Computed values

diffusion of the Si self-interstitial along the coincidence interface of C54 TiSi2(001) with two sheets of graphene, matched at 1:4 surface cells, rotated by 0.1°, graphene strained by -2.8% and -3.4%, with a the shortest axis and c the longest by RPBE+D4 (remark: the same calculation in r2SCAN missed its lab check; an idealized interface; its dispersion energy is unsure) => defect segregation energy with respect to bulk TiSi2 (negative = bound) -1.92 eV
amorphous MoO3 with 4.1 OH per nm² (a model of molybdenum's native oxide), reaction BuPO3H2 → O2P(OH)Bu* + H* (by O-H scission; BuPO3H2 = butylphosphonic acid), 1.46 nm² cell by rev-vdW-DF2//r²SCAN+rVV10 (remark: not checked against measurements; one patch of a glass that a learned potential made; the path is probably at a poor site) => E(adsorbed products) − E(separated reactants) -1.25 eV
the reaction RuH2(PF3)4(g) + 1/4 (CH3)3CNH2(g) → Ru(s) + 4 PF3(g) + CH4(g) + 1/4 NH3(g) by ωB97M(2) with measured sublimation enthalpies (remark: the same calculation in ωB97M-V missed its lab check) => enthalpy of reaction at 298 K 1.97 eV
InGaZnO4 in the amorphous phase, O atom (bonded to 1 In, 1 Ga and 1 Zn; 2.70 Å from the defect) at an O vacancy holding one H (charge +1; as H on metal; the missing O was bonded to 3 In and 1 Ga; nearest metals In at 1.9 Å, In at 2.1 Å, Ga at 2.4 Å, In at 2.4 Å and Ga at 3.3 Å) by r2SCAN (remark: such values missed their lab check; a learned potential made the glass; includes a lasting rearrangement of the glass; the sign means little, as η is near 1) => C_Q(¹⁷O) 4.72 MHz, quadrupole asymmetry parameter η 0.91